We ran LDA on the CScSeY (11-20) surface [R3m] (film thickness 7.1 Å) (remark: doubtful: it includes the strain energy of another functional's geometry) and found that its surface energy is 1.52 J/m2.
We ran r²SCAN on the EuSn2Zn2 (100) surface [P4/nmm] (film thickness 6.8 Å) and found that its work function is 4.13 eV.
We ran r²SCAN on the (101) surface of HfAgGe2 [P4/nmm] (7.1 Å film) and found that its mean distance to the nearest neighbour is 2.651 Å, its distance between the film's outermost nuclei is 6.437 Å and its shortest distance between two atoms is 2.607 Å.
When the Ru4Ti3W (11-20) surface [R-3m] (film thickness 6.5 Å) is calculated with HSE06 (remark: doubtful: it includes the strain energy of another functional's geometry), the surface energy is 2.63 J/m2.
When BiNi [Cmcm] is calculated with PBEsol+DMFT, the largest lasting moment of a d shell in the paramagnet is 0.076 μB and the largest instantaneous moment of a d shell is 0.961 μB.
We ran r2SCAN+rVV10 on the Ni3Ta (10-10) surface [P63/mmc] (film thickness 8.8 Å) (remark: doubtful: the cell's symmetry or starting geometry may have kept it from a lower structure) and found that its surface energy is 2.89 J/m2.
We ran LDA on an Y-for-Sc substitution (Y_Sc) (site 3 of 5) in Cu5O13Sc5 [P1] (with 20% yttrium) (remark: doubtful) and found that its net spin moment of the cell is 0.118 μB and its largest spin moment on one atom is 0.054 μB.
When a neutral Ta-on-Zr antisite (Ta_Zr) (6-fold site) in Sb2TaZr5 [C2/c] (calculated in a cell of 32 atoms) is calculated with r²SCAN, the density of states within about 0.4 eV of the Fermi level is 0.778 states/eV per atom.